DFT results

crystal  system  functional  remark  result
amorphous In-Ga-Zn-O (In:Ga:Zn = 2:1:3)  Zn atom (bonded to 4 O at 1.91 to 1.97 Å), defect-free, quenched sample 4  LAK on r2SCAN geometries  such values missed their lab check; a learned potential made the glass  ⁶⁷Zn NMR quadrupolar coupling parameter C_Q -20.7 MHz
α-cristobalite SiO₂(101) surface with a single-silanol density of 4.9 nm⁻²  reaction O-ZnMe* + O3 → O-Zn(OOOMe)* (oxidant's insertion; following O-H* + ZnMe2 → O-ZnMe* + CH4; the grafted Zn is bonded to one O of the surface), 1.63 nm² cell  rev-vdW-DF2//r2SCAN+rVV10  not checked against measurements  E(product) − E(separated reactants) -2.34 eV
(0001)-oriented β-Si₃N₄ with 6.0 NH₂ and 6.0 NH surface species per nm²  band of the bend of NH bonded to two Si (the 2nd highest in wavenumber of 3 such; 2 modes per cell) at the reacting site after the step N-H* + Si(nPr)Cl3 → N-Si(nPr)Cl2* + HCl, 1.5 nm² cell  GGA-PBEsol  not checked against measurements; the product may have lower forms  surface-normal component of the infrared intensity per cell 8.1 km/mol
dissociation of adsorbed CH₃CH₂OH into adsorbed CH₂CH₂OH and H on Ir(111) with 1.9 preadsorbed Cp ligands per nm²  1.61 nm² cell  RPBE//rev-vdW-DF2  the layer has a lower arrangement that the search missed; any barrier to entering the layer is left out  transition-state energy referenced to the vapour-phase reactant 1.40 eV
amorphous As2Se3  reaction Se-Se + H2 → Se-H + H-Se of one molecule with one Se-Se bond, at one 2.37 Å bond picked as typical, with the attacked Se bonded to 1 Se and 1 As, and the leaving Se to 1 Se and 1 As at an angle of 101° to the bond  r2SCAN on r2SCAN+rVV10 geometries  barely checked against measurements; a learned potential made the glass; other bonds change too; probably about 0.2 eV too low, to judge by coupled cluster on molecules  saddle-point energy (isolated molecule + pristine glass taken as zero) 1.98 eV; Ea (from the molecule's lowest state next to the bond) 1.82 eV
amorphous indium zinc oxide with an atomic In:Zn ratio of 1:5  In atom (bonded to 5 O; 3.11 Å from the defect) at an O vacancy (charge +2; the missing O was bonded to 1 In and 3 Zn; nearest metals Zn at 2.4 Å, Zn at 2.5 Å, Zn at 2.7 Å, Zn at 3.1 Å and In at 3.1 Å)  r2SCAN meta-GGA  such values missed their lab check, which had only other elements; a learned potential made the glass; includes a lasting rearrangement of the glass  nuclear quadrupole interaction constant C_Q(¹¹⁵In) 452 MHz; asymmetry parameter η of the electric field gradient tensor 0.41
amorphous In-Ga oxide (In:Ga = 3:1)  In atom (bonded to 5 O; to 7 O without the defect; 2.69 Å from the defect) at an O vacancy (charge +2; the missing O was bonded to 4 In; nearest metals In at 2.2 Å, In at 2.4 Å, In at 2.7 Å, In at 2.7 Å and In at 3.3 Å)  r2SCAN meta-GGA  such values missed their lab check, which had only other elements; a learned potential made the glass; includes a lasting rearrangement of the glass  nuclear quadrupole interaction constant C_Q(¹¹⁵In) 153 MHz; asymmetry parameter η of the electric field gradient tensor 0.79
amorphous In-Ga-Zn oxide (In:Ga:Zn = 2:3:1)  Ga atom (bonded to 4 O; 2.69 Å from the defect) at interstitial H (charge -1; as H on metal; nearest metals Ga at 1.5 Å, Ga at 2.5 Å, Ga at 2.7 Å, In at 2.9 Å and In at 3.2 Å)  r2SCAN meta-GGA  not checked against measurements; a learned potential made the glass; usually not the lowest form at this charge; without the cell's charged background, about 0.2 eV higher per unit of positive charge; with the core hole its sign may differ  initial-state Ga 1s binding energy relative to the average for gallium in the defect-free film 0.13 eV; change in the atom's initial-state Ga 1s binding energy on introducing the defect -0.10 eV